First-principles data

* a free-standing (211) film of 5 cation layers cut from antipolar orthorhombic (Pbca) Hf0.5Zr0.5O2, indexed on a 10.0 × 5.2 × 5.1 Å cell, Hf and Zr in alternate planes, with 3 HF taken up on each face per 90 Å² cell: r2SCAN+rVV10 (remark: not checked against measurements; sensitive to the arrangement of H) mean bond length of O bound to 4 cations (at the face with the lower vacuum level) 2.18 Å, mean Bader charge of O bound to 4 cations (at the face with the lower vacuum level) -1.34 e, mean bond length of OH bound to 2 cations (at the face with the lower vacuum level) 2.19 Å, mean Bader charge of OH bound to 2 cations (at the face with the lower vacuum level) -0.68 e
* monoclinic zirconia, defect pair of a carbon substitutional on oxygen and a calcium substitutional on zirconium, charge -1, spin 1/2, on the O site with 3 Zr at a mean 2.09 Å, about C1 symmetry, nucleus: O with 3 Zr at 2.04 to 2.16 Å, 2.74 Å from the atom with the most spin: r2SCAN on HSE06 geometries net spin on the atom (in its Voronoi cell) 0.031 electrons
* bixbyite indium oxide in #206, defect pair of a magnesium substitutional on indium and a tin substitutional on indium, charge 0, on the In site with 6 O at 2.13 to 2.23 Å and the In site with 6 O at 2.18 Å: r2SCAN (remark: such values missed their lab check) initial-state O 1s binding-energy shift from the perfect crystal (mean over 2 atoms 1.4 Å from the defect's centre) -0.08 eV, initial-state O 1s binding-energy shift from the perfect crystal (one atom 2.6 Å from the defect's centre) 0.29 eV, initial-state O 1s binding-energy shift from the perfect crystal (one atom 2.7 Å from the defect's centre) -0.44 eV, initial-state O 1s binding-energy shift from the perfect crystal (one atom 2.8 Å from the defect's centre, the lower in value of 2 sorts there) -0.41 eV, initial-state O 1s binding-energy shift from the perfect crystal (one atom 2.8 Å from the defect's centre, the higher in value of 2 sorts there) 0.29 eV, initial-state O 1s binding-energy shift from the perfect crystal (one atom 3.1 Å from the defect's centre) -0.43 eV
* indium phosphide (InP), tantalum substitutional on indium, in its lowest form at each charge: HSE06 transition level above the valence band top at a hydrostatic volume change of -1.5% (+1/0) 0.928 eV, transition level above the valence band top at a hydrostatic volume change of +1.5% (+1/0) 0.946 eV, transition level above the valence band top at -2% biaxial strain in the (001) plane in the most favourable orientation (+1/0) 0.885 eV, transition level above the valence band top at +2% biaxial strain in the (001) plane in the most favourable orientation (+1/0) 0.848 eV, transition level above the valence band top at -1% strain under uniaxial stress along [110] in the most favourable orientation (+1/0) 0.891 eV, transition level above the valence band top at +1% strain under uniaxial stress along [110] in the most favourable orientation (+1/0) 0.913 eV
* gallium arsenide (GaAs), defect pair of an arsenic antisite on the gallium site and a tin substitutional on gallium, charge 0, spin 1/2, about Cs symmetry, nucleus: As with 3 Ga at 2.44 to 2.45 Å and 1 As at 2.51 Å, 2.51 Å from the atom with the most spin: r2SCAN on HSE06 geometries quadrupole coupling eQVzz/h of ⁷⁵As 50.7 MHz, net spin on the atom (in its Voronoi cell) 0.100 electrons
* anatase-type TiO₂–SiO₂ superlattice with (100) stacking, 2 and 1 cation planes in turn, stress-free, space group P1, the ideal anatase cell's axes: PBEsol (remark: the same calculation in PBEsol on the r2SCAN+rVV10 structure missed its lab check) optical permittivity along a 5.41, optical permittivity along b 5.50, optical permittivity along c 5.11
* P on the In sublattice near the interface of an In₀.₅Ga₀.₅As film pseudomorphic to InP(001), 6.8 Å into the InP from interface 1, at a site bonded to 4 P: r2SCAN (remark: one site in one model; shallow levels aren't counted) stable charge across the gap of In0.5Ga0.5As 2 e
* interstitial H in amorphous Ga2O3, 180-atom sample no. 4: HISS + transition-state theory with r2SCAN prefactors (remark: a learned potential made the glass; the activation energy is too high, to judge by measurements) log10 of the defect's diffusivity in cm²/s (charge +1, at 100 °C) -19.6, log10 of the defect's diffusivity in cm²/s (charge +1, at 200 °C) -15.6, log10 of the defect's diffusivity in cm²/s (charge +1, at 300 °C) -13.1